Computed values

Formula; Symmetry; Case; Theory; Remark; Electron affinity [eV]; lab value
Mg2Cd2Se3Te; R3m; (11-20) surface, 4.3 Å film; r2SCAN+D3(BJ)-ATM; -; 3.30; -
GeTe; P3m1, no. 156; 2D form, layer count 1; r2SCAN+rVV10; doubtful; 3.49; GeTe (R3m): electron affinity = 4.2 eV (2e+20 carriers per cm³, from Al-Al2O3-GeTe junction, tunnelling)